Crystal  Space group  System  Functional  a [Å]  Unit-cell parameter b [Å]  Unit-cell parameter c [Å]  Mean dopant–neighbour distance over the 6 closest atoms [Å]  Relative change in volume per atom [%]
BaCa2ZnSe4 (barium calcium zinc selenide)  Cmcm  Lu replacing Ba (Lu_{Ba}), 25% Lu doping  DFT (r2SCAN)  4.227  13.93  14.52  2.976  -2.585